{"compound": "Li2MgPb", "space_group": "P63/mmc", "system": "(0001) surface, 4.3 Å film", "method": "GGA-PBEsol", "surface energy γ [J/m²]": 0.4}
{"compound": "intermetallic HfRh₃(111)", "space_group": "Pm3̄m", "system": "6.8 Å film", "method": "optB86b-vdW", "remark": "doubtful: it includes the strain energy of another functional's geometry", "surface energy γ [J/m²]": 2.5}
{"compound": "scandium copper sulfide (ScCuS₂)", "space_group": "P3m1", "system": "(112̄0) slab, 7.4 Å film", "method": "GGA-PBEsol", "surface energy γ [J/m²]": 0.7}
{"compound": "intermetallic TiNiCuZn(110)", "space_group": "P4mm", "system": "8.6 Å film", "method": "GGA-PBEsol", "remark": "doubtful: it includes the strain energy of another functional's geometry", "surface energy γ [J/m²]": 1.6}
{"compound": "L21 FeCo₂In(110)", "system": "8.3 Å film", "method": "GGA-PBEsol", "surface energy γ [J/m²]": 1.9}
{"compound": "LiSbS₂(001)", "space_group": "C2/c", "system": "10.9 Å film", "method": "PBE+D3(BJ)", "remark": "doubtful: it includes the strain energy of another functional's geometry", "surface energy γ [J/m²]": 0.6}
{"compound": "CsCl-type RuAl(110)", "system": "8.5 Å film", "method": "GGA-PBE", "surface energy γ [J/m²]": 2.2}
{"compound": "cubic ZnSe(110)", "system": "6.0 Å film", "method": "GGA-PBEsol", "surface energy γ [J/m²]": 0.5, "measured": "surface energy = 0.6 J/m² ((110) face, fracture energy, fracture experiments)"}